First-principles data

crystal & space group & case & measured & functional & result \\
\hline
2H beta-GaSe & - & - & electron mass = 1.6 m_e (hexagonal, along c) & PBE+D3(BJ) & me* 0.11 m_e \\
rock-salt NaI & - & at 1 GPa & NaI (rock salt, Fm-3m) at ambient pressure: band gap = 5.9 eV (mostly low-temperature values) & GW (G0W0@PBE) & calculated lowest direct band-gap energy E_dir 5.727 eV \\
KCo2In9 & P6/mmm & at 1 GPa & - & DFT (r2SCAN) & electronic density of states near the Fermi level (within about 0.4 eV) 0.278 states/eV per atom \\
Mn3GaN & Pm-3m & - & ordered moment = 2.34 μB (cubic, for Mn, 4.2 K) & hybrid DFT (HSE06) & largest atomic spin magnetic moment 3.174 μB \\
Pt3NiSi4 & Pm & - & - & DFT (PBE) & electronic density of states near the Fermi level (within about 0.2 eV) 0.287 states/eV per atom \\
Cs3LuCl3Br3 & R3m & at 1 GPa & - & DFT (PBEsol) & hole effective mass (harmonic mean over directions) 2.181 m_e \\
cubic Ba2BiTaO6 & Fm-3m & - & - & PET-OMat-S (machine-learned potential) & volume per atom 16.4 A^3/atom \\
SiGe5N8 & Pm & - & - & PET-MAD-S 1.6+D3(BJ) (machine-learned potential) & volume per atom 11.9 A^3/atom \\